With HSE06, we obtain for the B_C-Al_Si complex in 4H-silicon carbide (most stable geometry for each charge state) (remark: its two charges lie on unlike sites or axes; a charge isn't stable at this strain; not checked against measurements) a transition level above the valence band top at +2% biaxial strain in the (001) plane (+4/0) of -0.035 eV.